HSE06+D3 run on Kr (Fm-3m), external pressure of 8 GPa finished: calculated E_g^dir = 9.311 eV, median optical excitation energy = 14.27 eV; vs measured: Kr (solid, Fm-3m) at ambient pressure: band gap 11.6 eV (single crystal)
HSE06 run on Hg₂SSe (I4₁/amd) finished: calculated bandgap energy = 0.00 eV
HSE06 run on Mn₈CaSrAs₄ (P2/m) (remark: doubtful: the result may owe much to the strain of another method's geometry) finished: magnetic moment per atom = 2.34 μB per atom
PBEsol run on Al₃Ti₉CN₂ (P-3m1) finished: DOS near E_F (about ±0.4 eV) = 0.876 states/eV per atom
SCAN+rVV10 run on Ca4SbSe2Cl (I4/mmm) finished: mean atomic volume = 27.4 A^3/atom
LDA run on CuNiCo₄ (P-6) finished: magnetic moment per atom = 1.14 μB per atom
r2SCAN run on PbZnAg₂Ba (Imm2) finished: mean atomic volume = 25.8 A^3/atom
HSE06 run on In₂Ga₂As₃Sb (P3m1) finished: DOS near E_F (about ±0.2 eV) = 0.016 states/eV per atom, modulus of rigidity (Hill average) = 33.34 GPa, Young's modulus (Voigt–Reuss–Hill average) = 84.10 GPa, elastic constant C11 = 105.7 GPa, elastic constant C12 = 39.35 GPa, elastic constant C13 = 27.87 GPa
PBEsol+DMFT run on Ni₂Li (Pnma), keeping the MgNi₂ lattice finished: calculated bandgap energy = 0.00 eV
SevenNet-0 (machine-learned potential) run on Ca₄N₂Se (Cmcm) finished: formation energy per atom = -1.17 eV per atom
OFR2 run on C₄₈H₂₀Cl₄ (P-1) finished: hole effective mass m_h* harmonically averaged over directions = 4.802 m_0
HSE06+D3 run on C₂N₂Te (Cmce) finished: optical absorption threshold at 10 per micron = 5.096 eV, reflectance (589 nm) = 7.818 %, optical constant n at 589 nm = 1.776, extinction coefficient at 589 nm = 0.000, optical constant n at 193 nm = 1.984, extinction coefficient at 193 nm = 0.561
HSE06 run on Zr2Sn (P63/mmc) finished: DOS near E_F (about ±0.2 eV) = 0.224 states/eV per atom
PBEsol run on TlSbTe2 (R3m) finished: formation energy per atom = -0.18 eV per atom
PBEsol run on Ti4NbCo5 (P4/mmm), -0.8% biaxial strain in the (100) plane finished: mean atomic volume = 12.7 A^3/atom
AM05 run on Pd₂RuV (P4/mmm) finished: mean atomic volume = 13.7 A^3/atom